First-principles data

Within HSE06, K2NaH2F in Cm (remark: doubtful: it includes the strain energy of another functional's geometry) is found to have a mixing energy relative to K3H2F and Na3H2F in the P-3m1 structure of 37.08 meV per atom.